Simulation summary

trigonal Mg2SCl2 [#164]
functional: HSE06+D3(BJ)
E_form: -1.96 eV atom⁻¹

monoclinic Pb2HgBr4 [#12]
functional: rev-vdW-DF2
E_form: -0.98 eV atom⁻¹

Ta2Ni3Rh [R-3m]
functional: LDA
E_form: -0.30 eV atom⁻¹

hexagonal PtSrP [#187]
functional: RPA@r2SCAN
E_form: -1.11 eV atom⁻¹

InAlTe3 [R32]
functional: LDA
remark: doubtful: it includes the strain energy of another functional's geometry
E_form: -0.26 eV atom⁻¹

orthorhombic B2PSb [#26]
functional: PET-OMat-S (machine-learned potential)
E_form: 0.08 eV atom⁻¹

orthorhombic Bi2Ba2O5 [#46]
functional: r2SCAN
E_form: -1.99 eV atom⁻¹

Li6AsO5I [F-43m]
functional: LDA
E_form: -2.01 eV atom⁻¹

hexagonal ZnSc3N [#176]
functional: LDA
remark: doubtful: it includes the strain energy of another functional's geometry
E_form: -1.07 eV atom⁻¹

rhombohedral Zn2CdS2Se [#160]
functional: PET-OMAD-S (machine-learned potential)
E_form: -0.68 eV atom⁻¹

orthorhombic SnZrAl6 [#38]
functional: GAM
E_form: -0.07 eV atom⁻¹

ZrNb2Pd3Zn6 [Imm2]
functional: r2SCAN
E_form: -0.30 eV atom⁻¹

rhombohedral Pb3Be2S3Se2 [#166]
functional: HSE06
E_form: -0.37 eV atom⁻¹

monoclinic Be2Cs2Br5Cl [#8]
functional: PBEsol
E_form: -1.57 eV atom⁻¹

orthorhombic PdPtZr2 [#65]
functional: optB88-vdW
remark: doubtful: it includes the strain energy of another functional's geometry
E_form: -0.82 eV atom⁻¹

tetragonal In3Al3Ru4Mn2 [#139]
functional: r2SCAN+rVV10
E_form: -0.26 eV atom⁻¹

monoclinic AlGaIn3As5 [#8]
functional: r2SCAN
E_form: -0.44 eV atom⁻¹

LiAg2AlF6 [Fm-3m]
functional: PBEsol+D3(BJ)
remark: doubtful: it includes the strain energy of another functional's geometry
E_form: -2.32 eV atom⁻¹

rhombohedral Zr2B [#166]
functional: r2SCAN
E_form: -0.51 eV atom⁻¹

monoclinic BiAgBaTe3 [#11]
functional: PBEsol+D3(BJ)
remark: doubtful: it includes the strain energy of another functional's geometry
E_form: -0.63 eV atom⁻¹

tetragonal Ru2HfP2 [#139]
functional: MACE-MPA-0 (machine-learned potential)
E_form: -0.79 eV atom⁻¹

SrPbSO6 [P312]
functional: RPA@r2SCAN
E_form: -1.42 eV atom⁻¹

orthorhombic Li2CsAs [#59]
functional: PBEsol
E_form: -0.59 eV atom⁻¹

tetragonal NaSrBa2 [#99]
functional: OFR2
E_form: 0.02 eV atom⁻¹